{"compound": "AlSb", "space_group": "F-43m", "method": "phonons at Γ and the response to a field (r²SCAN)", "total (electronic + ionic) dielectric constant passed to AMSET": 11.5, "effective PO phonon energy ħω_PO [meV]": 41}
{"compound": "Mo3Sb5Te2", "space_group": "I4/mmm", "system": "temperature: 600, bands: hse06, carriers: holes, doping: 19", "method": "phonons at Γ and the response to a field (r²SCAN+rVV10)", "total (electronic + ionic) dielectric constant passed to AMSET": 33.0, "effective PO phonon energy ħω_PO [meV]": 29}
{"compound": "V2O5 (vanadium pentoxide)", "space_group": "P4/n", "system": "temperature: 900, bands: hse06, carriers: electrons, doping: 19", "method": "phonons at Γ and the response to a field (r²SCAN+rVV10)", "total (electronic + ionic) dielectric constant passed to AMSET": 43.1, "effective PO phonon energy ħω_PO [meV]": 90}
{"compound": "PbSn2TeSe2", "space_group": "Pnma", "system": "temperature: 600, bands: hse06, carriers: electrons, doping: 19", "method": "phonons at Γ and the response to a field (r²SCAN+rVV10)", "total (electronic + ionic) dielectric constant passed to AMSET": 49.8, "effective PO phonon energy ħω_PO [meV]": 17}
{"compound": "LaP (lanthanum phosphide)", "space_group": "P63/mmc", "system": "temperature: 900, bands: hse06, carriers: electrons, doping: 19", "method": "phonons at Γ and the response to a field (r²SCAN)", "total (electronic + ionic) dielectric constant passed to AMSET": 49.9, "effective PO phonon energy ħω_PO [meV]": 34}
{"compound": "Cu2InBSe4", "space_group": "I-4", "method": "phonons at Γ and the response to a field (r²SCAN)", "total (electronic + ionic) dielectric constant passed to AMSET": 11.8, "effective PO phonon energy ħω_PO [meV]": 25}
{"compound": "Cd4AsP3", "space_group": "P21", "system": "temperature: 600, bands: hse06, carriers: holes, doping: 19", "method": "phonons at Γ and the response to a field (r²SCAN+rVV10)", "total (electronic + ionic) dielectric constant passed to AMSET": 23.4, "effective PO phonon energy ħω_PO [meV]": 17}
{"compound": "Y3NTe3", "space_group": "P21/c", "method": "phonons at Γ and the response to a field (r²SCAN+rVV10)", "total (electronic + ionic) dielectric constant passed to AMSET": 18.2, "effective PO phonon energy ħω_PO [meV]": 25}
{"compound": "K3Sb7O9S3", "space_group": "P63", "method": "phonons at Γ and the response to a field (r²SCAN)", "total (electronic + ionic) dielectric constant passed to AMSET": 17.3, "effective PO phonon energy ħω_PO [meV]": 23}
{"compound": "ZrRuOsSi", "space_group": "P4/nmm", "system": "temperature: 300, bands: hse06, carriers: holes, doping: 19", "method": "phonons at Γ and the response to a field (r²SCAN)", "total (electronic + ionic) dielectric constant passed to AMSET": 55.3, "effective PO phonon energy ħω_PO [meV]": 38}
{"compound": "GeSiBr", "space_group": "P63/mmc", "system": "temperature: 300, bands: hse06, carriers: electrons, doping: 19", "method": "phonons at Γ and the response to a field (r²SCAN+rVV10)", "total (electronic + ionic) dielectric constant passed to AMSET": 7.8, "effective PO phonon energy ħω_PO [meV]": 15}
{"compound": "Sr7Sn2Bi2", "space_group": "R-3m", "system": "temperature: 900, bands: hse06, carriers: holes, doping: 19", "method": "phonons at Γ and the response to a field (r²SCAN)", "total (electronic + ionic) dielectric constant passed to AMSET": 15.1, "effective PO phonon energy ħω_PO [meV]": 15}
{"compound": "Sn2TeS", "space_group": "Pmn21", "system": "temperature: 900, bands: hse06, carriers: holes, doping: 19", "method": "phonons at Γ and the response to a field (r²SCAN)", "total (electronic + ionic) dielectric constant passed to AMSET": 25.8, "effective PO phonon energy ħω_PO [meV]": 22}
{"compound": "Na2AuBi", "space_group": "Cmcm", "system": "temperature: 600, bands: hse06, carriers: electrons, doping: 19", "method": "phonons at Γ and the response to a field (r²SCAN+rVV10)", "total (electronic + ionic) dielectric constant passed to AMSET": 26.1, "effective PO phonon energy ħω_PO [meV]": 15}
{"compound": "InS", "space_group": "Pnnm", "method": "phonons at Γ and the response to a field (r²SCAN)", "total (electronic + ionic) dielectric constant passed to AMSET": 13.6, "effective PO phonon energy ħω_PO [meV]": 32}
{"compound": "MgCdSb4", "space_group": "F222", "system": "temperature: 600, bands: hse06, carriers: holes, doping: 19", "method": "phonons at Γ and the response to a field (r²SCAN+rVV10)", "total (electronic + ionic) dielectric constant passed to AMSET": 20.1, "effective PO phonon energy ħω_PO [meV]": 13}
{"compound": "BaSnGeSbAs", "space_group": "R3m", "method": "phonons at Γ and the response to a field (r²SCAN+rVV10)", "total (electronic + ionic) dielectric constant passed to AMSET": 33.8, "effective PO phonon energy ħω_PO [meV]": 18}
{"compound": "As4S3", "space_group": "R3m", "system": "temperature: 600, bands: hse06, carriers: holes, doping: 21", "method": "phonons at Γ and the response to a field (r²SCAN+rVV10)", "total (electronic + ionic) dielectric constant passed to AMSET": 6.4, "effective PO phonon energy ħω_PO [meV]": 25}
{"compound": "AlSiP3", "space_group": "Pnma", "system": "temperature: 600, bands: hse06, carriers: electrons, doping: 19", "method": "phonons at Γ and the response to a field (r²SCAN)", "total (electronic + ionic) dielectric constant passed to AMSET": 17.4, "effective PO phonon energy ħω_PO [meV]": 42}
{"compound": "BaMg2Bi2", "space_group": "Pnma", "system": "temperature: 600, bands: hse06, carriers: electrons, doping: 19", "method": "phonons at Γ and the response to a field (r²SCAN+rVV10)", "total (electronic + ionic) dielectric constant passed to AMSET": 20.3, "effective PO phonon energy ħω_PO [meV]": 13}
{"compound": "BaLaThCuAu2Bi4", "space_group": "Cc", "system": "temperature: 300, bands: hse06, carriers: holes, doping: 19", "method": "phonons at Γ and the response to a field (r²SCAN+rVV10)", "total (electronic + ionic) dielectric constant passed to AMSET": 36.5, "effective PO phonon energy ħω_PO [meV]": 11}
{"compound": "AgGaAl2Sb2Te2", "space_group": "P-4m2", "system": "temperature: 900, bands: hse06, carriers: electrons, doping: 19", "method": "phonons at Γ and the response to a field (r²SCAN+rVV10)", "total (electronic + ionic) dielectric constant passed to AMSET": 11.4, "effective PO phonon energy ħω_PO [meV]": 27}
{"compound": "Ag2AuSn5P6", "space_group": "I-42m", "system": "temperature: 900, bands: hse06, carriers: electrons, doping: 19", "method": "phonons at Γ and the response to a field (r²SCAN)", "total (electronic + ionic) dielectric constant passed to AMSET": 21.6, "effective PO phonon energy ħω_PO [meV]": 13}
{"compound": "CdSb2Br2", "space_group": "R-3m", "system": "temperature: 900, bands: hse06, carriers: electrons, doping: 19", "method": "phonons at Γ and the response to a field (r²SCAN+D4)", "total (electronic + ionic) dielectric constant passed to AMSET": 9.3, "effective PO phonon energy ħω_PO [meV]": 17}
{"compound": "Te7S2", "space_group": "C2", "method": "phonons at Γ and the response to a field (r²SCAN+rVV10)", "total (electronic + ionic) dielectric constant passed to AMSET": 25.7, "effective PO phonon energy ħω_PO [meV]": 13}
{"compound": "SrCu2SiTe4", "space_group": "I-42m", "system": "temperature: 600, bands: hse06, carriers: electrons, doping: 19", "method": "phonons at Γ and the response to a field (r²SCAN)", "total (electronic + ionic) dielectric constant passed to AMSET": 12.5, "effective PO phonon energy ħω_PO [meV]": 16}
{"compound": "Se8S", "space_group": "C2", "system": "temperature: 600, bands: hse06, carriers: holes, doping: 19", "method": "phonons at Γ and the response to a field (r²SCAN)", "total (electronic + ionic) dielectric constant passed to AMSET": 8.1, "effective PO phonon energy ħω_PO [meV]": 16}
{"compound": "Mg6As3P", "space_group": "P42/nmc", "method": "phonons at Γ and the response to a field (r²SCAN+rVV10)", "total (electronic + ionic) dielectric constant passed to AMSET": 12.2, "effective PO phonon energy ħω_PO [meV]": 35}
{"compound": "Sc2In8O11", "space_group": "I4/m", "system": "temperature: 900, bands: hse06, carriers: electrons, doping: 19", "method": "phonons at Γ and the response to a field (r²SCAN)", "total (electronic + ionic) dielectric constant passed to AMSET": 9.9, "effective PO phonon energy ħω_PO [meV]": 62}
{"compound": "Be2Sn2AsP3", "space_group": "C2", "method": "phonons at Γ and the response to a field (r²SCAN)", "total (electronic + ionic) dielectric constant passed to AMSET": 12.1, "effective PO phonon energy ħω_PO [meV]": 36}
{"compound": "Cu4TiSe4", "space_group": "R3m", "system": "temperature: 300, bands: hse06, carriers: electrons, doping: 19", "method": "phonons at Γ and the response to a field (r²SCAN)", "total (electronic + ionic) dielectric constant passed to AMSET": 11.9, "effective PO phonon energy ħω_PO [meV]": 17}
{"compound": "Ge13Te10S3", "space_group": "R3", "system": "temperature: 300, bands: hse06, carriers: holes, doping: 19", "method": "phonons at Γ and the response to a field (r²SCAN+rVV10)", "total (electronic + ionic) dielectric constant passed to AMSET": 65.0, "effective PO phonon energy ħω_PO [meV]": 20}